Simulation summary

At the PBEsol on HSE06 geometries level, an O atom occupying a C lattice site adjacent to a missing Si atom (O(C)–v(Si)) in 4H-SiC in P63mc (4H polytype, charge 0, spin 1, on the hexagonal site of C and the quasi-cubic site of Si, about Cs symmetry, nucleus: C with 3 Si at 1.82 to 1.84 Å, with the most spin, mean of 2 alike) shows a ¹³C Fermi contact term a of 48.7 MHz, a b(¹³C) (where A∥ = a + 2b) of 21.4 MHz and a spin-up minus spin-down electron count in the atom's Voronoi cell of 0.504 electrons.
At the DD-PBE0 on HSE06 geometries level, Mg on C's site in C in Fd-3m (charge 0, spin 1, about C3v symmetry, nucleus: C with 4 C at 1.48 to 1.56 Å, 1.48 Å from the atom with the most spin, mean of 3 alike) shows a ¹³C Fermi contact term a of -7.40 MHz, a b(¹³C) (where A∥ = a + 2b) of 0.96 MHz and a spin-up minus spin-down electron count in the atom's Voronoi cell of 0.003 electrons.